DFT results

formula	method	remark	Ed (hopping, easiest direction) [eV]	barrier for replacement of a surface-layer atom by the adatom (exchange process) [eV]
Zn adatom on Ag(100)	r2SCAN+rVV10	this method missed its lab check on barriers	0.373	0.509